First-principles data

We ran PET-MAD-S 1.6 (machine-learned potential) on HfCu2Tl2S4 (space group C2/m, no. 12) and found that its volume is 21 Å³ per atom.
When In2Ba3O5Te (space group P4/mmm, no. 123) is calculated with MACE-MPA-0 (machine-learned potential), the volume is 20 Å³ per atom.
We ran MACE-MPA-0+D3(BJ) (machine-learned potential) on InGaAl2O6 (space group C2/c) and found that its volume is 12 Å³ per atom.
We ran PET-OMat-S (machine-learned potential) on Ag3Pd3CaSr2Ba3 (space group C2, no. 5) and found that its volume is 31 Å³ per atom.
When PdLaGeN (space group P4/nmm, no. 129) is calculated with r²SCAN+SOC, the volume is 18 Å³ per atom.
When ordered Cd0.1Hg0.1Zn0.8Se0.6Te0.4 (space group C2, no. 5) is calculated with SevenNet-0 (machine-learned potential), the volume is 27 Å³ per atom.
When CdSnZnO3 (space group P21/m) is calculated with HSE06, the volume is 14 Å³ per atom.
When Sr2Si2S3O3 (space group Fmmm, no. 69) is calculated with r2SCAN, the volume is 15 Å³ per atom.